Calculated properties

Crystal  Space group  Method  Result
Co3AlSi5  C2/c  r2SCAN meta-GGA  interband ε2 (3 eV) 10; interband ε2 (5 eV) 8.4
Sr3Ga2  C2/c  r2SCAN meta-GGA  interband ε2 (0.5 eV) 32; interband ε2 (0.75 eV) 26; interband ε2 (1 eV) 24; interband ε2 (1.25 eV) 27; interband ε2 (1.5 eV) 26; interband ε2 (2 eV) 11
orthorhombic intermetallic Ca3GaAl  Cmcm  r2SCAN meta-GGA  interband ε2 (3 eV) 6.7; interband ε2 (5 eV) 4.2
monoclinic intermetallic La2IrPd  P21/m  r2SCAN meta-GGA  interband ε2 (0.5 eV) 26; interband ε2 (0.75 eV) 20; interband ε2 (1 eV) 19; interband ε2 (1.25 eV) 19; interband ε2 (1.5 eV) 18; interband ε2 (2 eV) 21
hexagonal intermetallic GdAg2Zn3  P6/mmm  r2SCAN meta-GGA  interband ε2 (3 eV) 11; interband ε2 (5 eV) 7.0
Pr2Co6Al19  C2/m  r2SCAN meta-GGA  interband ε2 (3 eV) 20; interband ε2 (5 eV) 12
orthorhombic intermetallic Ca2AuZn3  Fmmm  r2SCAN meta-GGA  interband ε2 (0.5 eV) 66; interband ε2 (0.75 eV) 22; interband ε2 (1 eV) 13; interband ε2 (1.25 eV) 19; interband ε2 (1.5 eV) 16; interband ε2 (2 eV) 7.5
tetragonal barium palladium copper antimonide (Ba2PdCu3Sb4)  P-4m2  r2SCAN meta-GGA  interband ε2 (0.5 eV) 75; interband ε2 (0.75 eV) 47; interband ε2 (1 eV) 19; interband ε2 (1.25 eV) 7.5; interband ε2 (1.5 eV) 7.2; interband ε2 (2 eV) 6.4
tetragonal intermetallic SrIrGa5  P4/mmm  r2SCAN meta-GGA  interband ε2 (0.5 eV) 32; interband ε2 (0.75 eV) 30; interband ε2 (1 eV) 31; interband ε2 (1.25 eV) 39; interband ε2 (1.5 eV) 35; interband ε2 (2 eV) 18
triclinic intermetallic V4W2Al3  P-1  r2SCAN meta-GGA  interband ε2 (0.5 eV) 82; interband ε2 (0.75 eV) 56; interband ε2 (1 eV) 40; interband ε2 (1.25 eV) 31; interband ε2 (1.5 eV) 28; interband ε2 (2 eV) 24
orthorhombic intermetallic Pt5AgZn6  Cmmm  r2SCAN meta-GGA  interband ε2 (3 eV) 9.7; interband ε2 (5 eV) 7.1
La3Ga2Al9  Immm  r2SCAN meta-GGA  interband ε2 (0.5 eV) 94; interband ε2 (0.75 eV) 71; interband ε2 (1 eV) 56; interband ε2 (1.25 eV) 42; interband ε2 (1.5 eV) 34; interband ε2 (2 eV) 29
monoclinic intermetallic Au3AlSn2  Pm  r2SCAN meta-GGA  interband ε2 (3 eV) 9.5; interband ε2 (5 eV) 4.0
orthorhombic intermetallic YAuIn2  Cmcm  r2SCAN meta-GGA  interband ε2 (0.5 eV) 25; interband ε2 (0.75 eV) 22; interband ε2 (1 eV) 32; interband ε2 (1.25 eV) 34; interband ε2 (1.5 eV) 31; interband ε2 (2 eV) 27
USnTe  P4/nmm  r2SCAN+rVV10  interband ε2 (3 eV) 11; interband ε2 (5 eV) 10
hexagonal intermetallic CaPt2Cu3  P6/mmm  r2SCAN meta-GGA  interband ε2 (3 eV) 9.4; interband ε2 (5 eV) 5.2
orthorhombic intermetallic Mg3Zn11  Immm  r2SCAN meta-GGA  interband ε2 (0.5 eV) 113; interband ε2 (0.75 eV) 72; interband ε2 (1 eV) 54; interband ε2 (1.25 eV) 38; interband ε2 (1.5 eV) 31; interband ε2 (2 eV) 27
orthorhombic intermetallic Pd4Au3In4  Immm  r2SCAN meta-GGA  interband ε2 (0.5 eV) 87; interband ε2 (0.75 eV) 61; interband ε2 (1 eV) 46; interband ε2 (1.25 eV) 29; interband ε2 (1.5 eV) 21; interband ε2 (2 eV) 14
tetragonal intermetallic Ti3TaIr12  P4/mmm  r2SCAN meta-GGA  interband ε2 (0.5 eV) 36; interband ε2 (0.75 eV) 25; interband ε2 (1 eV) 27; interband ε2 (1.25 eV) 42; interband ε2 (1.5 eV) 22; interband ε2 (2 eV) 36
NiAs-type FeN  -  r2SCAN meta-GGA  interband ε2 (3 eV) 12; interband ε2 (5 eV) 6.5
orthorhombic intermetallic MnRhPtGa  Pmmm  r2SCAN meta-GGA  interband ε2 (0.5 eV) 65; interband ε2 (0.75 eV) 49; interband ε2 (1 eV) 32; interband ε2 (1.25 eV) 26; interband ε2 (1.5 eV) 24; interband ε2 (2 eV) 18
YIrSi  Pnma  r2SCAN meta-GGA  interband ε2 (0.5 eV) 28; interband ε2 (0.75 eV) 20; interband ε2 (1 eV) 22; interband ε2 (1.25 eV) 21; interband ε2 (1.5 eV) 20; interband ε2 (2 eV) 13
tetragonal calcium magnesium copper silicide (Ca2MgCu4Si3)  P-4m2  r2SCAN meta-GGA  interband ε2 (3 eV) 11; interband ε2 (5 eV) 6.4
Ba3SnO  Imma  r2SCAN+rVV10  interband ε2 (3 eV) 7.3; interband ε2 (5 eV) 4.5
SrAgBi2  P4/nmm  r2SCAN+rVV10  interband ε2 (3 eV) 11; interband ε2 (5 eV) 5.9
tetragonal intermetallic Y4Rh5In  P4/mmm  r2SCAN meta-GGA  interband ε2 (3 eV) 9.3; interband ε2 (5 eV) 9.8
tetragonal intermetallic Mg2PtGa8  P4/mmm  r2SCAN meta-GGA  interband ε2 (0.5 eV) 185; interband ε2 (0.75 eV) 97; interband ε2 (1 eV) 61; interband ε2 (1.25 eV) 46; interband ε2 (1.5 eV) 40; interband ε2 (2 eV) 30
orthorhombic intermetallic NaLi2In6  Immm  r2SCAN meta-GGA  interband ε2 (0.5 eV) 48; interband ε2 (0.75 eV) 23; interband ε2 (1 eV) 16; interband ε2 (1.25 eV) 18; interband ε2 (1.5 eV) 24; interband ε2 (2 eV) 34
YbMg2Sb2  P-3m1  r2SCAN+rVV10  interband ε2 (0.5 eV) 5.1; interband ε2 (0.75 eV) 3.3; interband ε2 (1 eV) 2.3; interband ε2 (1.25 eV) 3.0; interband ε2 (1.5 eV) 3.0; interband ε2 (2 eV) 2.9
tetragonal intermetallic TiIrPtGa  I-4m2  r2SCAN meta-GGA  interband ε2 (0.5 eV) 44; interband ε2 (0.75 eV) 32; interband ε2 (1 eV) 30; interband ε2 (1.25 eV) 32; interband ε2 (1.5 eV) 25; interband ε2 (2 eV) 22
monoclinic zirconium nickel silicide (Zr2NiSi2)  C2/m  r2SCAN meta-GGA  interband ε2 (0.5 eV) 47; interband ε2 (0.75 eV) 31; interband ε2 (1 eV) 26; interband ε2 (1.25 eV) 24; interband ε2 (1.5 eV) 23; interband ε2 (2 eV) 20
trigonal molybdenum platinum carbide (Mo2PtC)  P-3m1  r2SCAN meta-GGA  interband ε2 (3 eV) 20; interband ε2 (5 eV) 12